Simulation summary

* bare β-Si3N4(0001), N atom (bonded to 2 C and Si, and to Si of the surface; one of 2 alike) of intact adsorbed SiH(NMe2)3, coverage 0.67 per nm²: r²SCAN+rVV10 (remark: the surface is metastable, as it has a lower form; at best metastable, as a reacted form is lower) bond length d(N-C) 1.50 Å, bond length d(N-Si) 1.89 Å, N–Si bond length to the surface 1.93 Å, z − z(top heavy atom of the adsorbate-free surface) 1.5 Å
* bare W(110) surface, N atom (bonded to 2 C and Si, and to W of the surface) of intact adsorbed SiMe3(NEt2), coverage 0.88 per nm²: r²SCAN+rVV10 bond length d(N-C) 1.49 Å, bond length d(N-Si) 1.83 Å, N–W bond length to the surface 2.58 Å, z − z(top heavy atom of the adsorbate-free surface) 2.6 Å
* bare Pd(111) surface, N atom (bonded to 2 C and Si, and to Pd of the surface; one of 2 alike) of intact adsorbed SiMe2(NMe2)2, coverage 0.95 per nm²: r²SCAN+rVV10 bond length d(N-C) 1.48 Å, bond length d(N-Si) 1.79 Å, N–Pd bond length to the surface 2.28 Å, z − z(top heavy atom of the adsorbate-free surface) 2.4 Å
* hydroxylated (-111) surface of monoclinic ZrO$_{2}$ with 4.5 bridging OH groups per nm², N atom (bonded to 2 C and Zr) of intact adsorbed ZrCp(NMe2)3, coverage 0.75 per nm²: r²SCAN+rVV10 (remark: partly dissociated, with a bond stretched by over 18%; a bond of the surface opens) bond length d(N-C) 1.45 Å, bond length d(N-Zr) 2.13 Å, z − z(top heavy atom of the adsorbate-free surface) 3.4 Å
* hydroxylated wurtzite ZnO(0001) surface with 5.6 OH per nm² in bridge sites, N atom (bonded to 2 C and Hf, and to Zn of the surface; one of 2 alike) of intact adsorbed Hf(NMe2)4, coverage 0.92 per nm²: r²SCAN+rVV10 (remark: the slab has an unscreened polarization field; a bond of the surface opens) bond length d(N-C) 1.46 Å, bond length d(N-Hf) 2.23 Å, N–Zn bond length to the surface 2.07 Å, z − z(top heavy atom of the adsorbate-free surface) 0.9 Å
* bare Mo(110) surface, N atom (bonded to C and Ta, and to Mo of the surface) of intact adsorbed Ta(NtBu)(NEt2)3, coverage 0.65 per nm²: r²SCAN+rVV10 bond length d(N-C) 1.49 Å, bond length d(N-Ta) 2.02 Å, N–Mo bond length to the surface 2.06 Å, z − z(top heavy atom of the adsorbate-free surface) 2.3 Å
* clean TiN(100) slab, N atom (in C6H18N3Zr; bonded to 2 C and Zr, and to Ti of the surface; one of 2 alike) of the adsorbed product of the step Zr(NMe2)4 → Zr(NMe2)3* + NMe2*, coverage 0.86 per nm²: r²SCAN+rVV10 (remark: the program warned about the relaxation's electronic state; the product may have lower forms) bond length d(N-C) 1.46 Å, bond length d(N-Zr) 2.16 Å, N–Ti bond length to the surface 2.32 Å, z − z(top heavy atom of the adsorbate-free surface) 2.3 Å
* clean MgO(100) slab, N atom (bonded to 2 C and Sn) of intact adsorbed Sn(NMe2)4, coverage 0.71 per nm²: r²SCAN+rVV10 bond length d(N-C) 1.44 Å, bond length d(N-Sn) 2.11 Å, z − z(top heavy atom of the adsorbate-free surface) 4.7 Å
* bare Ta(110) surface, N atom (in C6H18N3Si; bonded to 2 C and Si) of reacted SiH(NMe2)3 (split into C6H18N3Si (on Ta) and H (on Ta)), coverage 0.81 per nm²: r²SCAN+rVV10 (remark: other products may be lower) bond length d(N-C) 1.45 Å, bond length d(N-Si) 1.73 Å, z − z(top heavy atom of the adsorbate-free surface) 3.8 Å
* hydroxylated α-Al2O3(0001), with 15.3 bridging OH per nm², N atom (in a molecule with no bond to the surface; bonded to 2 C and Si; one of 2 alike) of intact adsorbed SiH2(NEt2)2, coverage 0.73 per nm²: r²SCAN+rVV10 bond length d(N-C) 1.46 Å, bond length d(N-Si) 1.72 Å, z − z(top heavy atom of the adsorbate-free surface) 4.2 Å
* α-cristobalite SiO2(101) with 4.9 F per nm², N atom (in C6H18N3Zr; bonded to 2 C and Zr, and to Si of the surface) of reacted Zr(NMe2)4 (split into C6H18FN3Zr (with F from the slab, on O and Si) and C2H6N (on Si)), coverage 0.61 per nm²: r²SCAN+rVV10 (remark: other products may be lower) bond length d(N-C) 1.47 Å, bond length d(N-Zr) 2.23 Å, N–Si bond length to the surface 1.92 Å, z − z(top heavy atom of the adsorbate-free surface) 0.5 Å